Simulation summary

monoclinic Ge3SSeTe in Cm
functional: DFT-PBE
shortest bond length from S to its first coordination sphere: 2.502 angstrom
longest S–neighbour distance in the first coordination sphere: 2.582 angstrom

Mn9CrV2O16 in C2/m
functional: PBE+U
V/N: 12.0 Å³/atom

Na2Mg3Te4 in P-43m
functional: DFT (LDA)
remark: without LO-TO splitting
highest Γ-point phonon frequency: 282 1/cm

orthorhombic GaAlPSb in Pmm2
functional: PBE0@PBE
remark: doubtful: the step to a band edge, which was taken from another method's bands, may not hold here
theoretical VBM–CBM gap: 1.56 eV

In4P3N in P-43m, -1.6% biaxial strain in the (001) plane
functional: DFT-PBE
remark: doubtful
density of states N(E) averaged over approximately EF ± 0.2 eV: 0.032 states/eV per atom

akimotoite (MgSiO3) in R-3, -1.5% equibiaxial strain in (0001)
functional: DFT-r2SCAN
frequency of the lowest Γ-point optical mode (negative values denote imaginary frequencies): 296.9 1/cm

trigonal AuGaTe2 in P-3m1, in the AuAlTe2 lattice
functional: DFT-HSE06
theoretical VBM–CBM gap: 0.00 eV

rhombohedral BaTiO3, P = 6 GPa
functional: HSE03
theoretical VBM–CBM gap: 3.48 eV
measured: BaTiO3 (perovskite, P4mm) at ambient pressure: band gap = 3.3 eV (approximate)

rhombohedral Hg5Zn3SSe7 in R3m
functional: PET-OMat-S (machine-learned potential)
frequency of the lowest Γ-point optical mode (negative values denote imaginary frequencies): 15.82 1/cm

orthorhombic NaLaZr2O6 in Cmmm
functional: MACE-MPA-0 (machine-learned potential)
shear modulus (VRH average): 81.52 GPa
isotropic Young's modulus in the Voigt–Reuss–Hill (VRH) scheme: 206.8 GPa
polycrystalline Poisson's ratio ν (Hill average): 0.269
longitudinal wave velocity of the polycrystalline aggregate: 7.007 km/s
aggregate shear-wave velocity VS: 3.942 km/s
Debye temperature (elastic): 542.6 K

HfSe2, atomically thin sheet, in-plane strain: -0.8%, biaxial
functional: DFT-PBEsol
strain-induced change in total energy: 1.504 meV atom⁻¹
mean in-plane 2D stress (positive = tensile): -0.727 N/m

rhombohedral SnGeSi6 in R3m
functional: DFT (LDA)
V/N: 21.2 Å³/atom

Rh
functional: DFT-r2SCAN
density of states N(E) averaged over approximately EF ± 0.2 eV: 1.264 states/eV per atom
average band velocity magnitude at EF: 6.303 10⁵ m/s
Tm: 1923 K
measured: melting point = 2236 K (temperature on IPTS-68 scale)

tetragonal CrTiCN in P4/mmm
functional: LAK
remark: not the ground state; doubtful: it includes the strain energy of another functional's geometry
ΔEf: -0.76 eV per atom

ZrPt2SeTe5 in P3m1
functional: DFT-PBE
density of states N(E) averaged over approximately EF ± 0.2 eV: 0.286 states/eV per atom

trigonal InGaAs2 in P3m1
functional: DFT-PBEsol
frequency of the lowest Γ-point optical mode (negative values denote imaginary frequencies): 44.22 1/cm